DFT results

* zinc-blende GaAs [F-43m]: PBEsol (partly with r2SCAN force constants) + Boltzmann transport (3- and 4-phonon scattering) (remark: only informally compared with measurements) lattice thermal conductivity at 300 K (isotopically pure) 36.7 W/(m K)
* alpha-BeO, phosphorus incorporated on the beryllium sublattice, charge +3, no free-carrier scattering, 1e20 defects/cm³, averaged over directions: r2SCAN + T-matrix and Boltzmann transport (remark: this method missed its lab check on dopants that give free carriers) lattice thermal conductivity at 300 K (with only the defect's mass change) 221 W/(m K)